ωB97M-V//ωB97X-D3(BJ) run on gaseous SeS2, name: selenium disulfide finished: S-centred 3p character of the orbital holding the additional electron in the structurally relaxed anion = 67 %, Se-centred 4p character of the orbital holding the additional electron in the structurally relaxed anion = 32 %, r_rms of the extra electron's orbital in the relaxed anion = 1.9 Å
ωB97M-V//ωB97X-D3(BJ) run on gaseous SnS2, name: tin disulfide finished: S-centred 3p character of the orbital holding the additional electron in the structurally relaxed anion = 57 %, Sn-centred 5p character of the orbital holding the additional electron in the structurally relaxed anion = 20 %, Sn-centred 5s character of the orbital holding the additional electron in the structurally relaxed anion = 18 %, weight of the relaxed anion's excess-electron orbital outside the span of the occupied free-atom shells = 6 %, r_rms of the extra electron's orbital in the relaxed anion = 2.3 Å
ωB97M-V//ωB97X-D3(BJ) run on gaseous SFBr, name: bromofluorosulfur finished: S-centred 3p character of the orbital holding the additional electron in the structurally relaxed anion = 81 %, Br-centred 4p character of the orbital holding the additional electron in the structurally relaxed anion = 10 %, F-centred 2p character of the orbital holding the additional electron in the structurally relaxed anion = 8 %, r_rms of the extra electron's orbital in the relaxed anion = 1.6 Å
ωB97M-V//ωB97X-D3(BJ) run on gaseous SMe, name: methanethiyl radical finished: S-centred 3p character of the orbital holding the additional electron in the structurally relaxed anion = 94 %, H-centred 1s character of the orbital holding the additional electron in the structurally relaxed anion = 4 %, r_rms of the extra electron's orbital in the relaxed anion = 1.5 Å